crystal, case, functional, remark, result
HF-aided aqueous reaction of water with the SiO2 model cluster SiF3-OSiH3 that breaks the Si–O bond, "3 extra explicit H2O, [etchant] = 1 M, associative pathway", ωB97M-V/C-PCM//B3LYP-D4, this method missed its lab check, "ΔG(TS4) vs. separated reactants (Si–O cleavage, 25 °C) 54.0 kJ mol⁻¹; ΔG of the product complex vs. separated reactants (25 °C) 36.2 kJ mol⁻¹"
"(Mg, Ta)-codoped GaN in the rocksalt structure (25% and 12.5% of cation sites, respectively)", "fully relaxed, single Ga30Mg12Ta6N48 SQS", r²SCAN+rVV10, not checked against measurements, cell length a 4.278 Å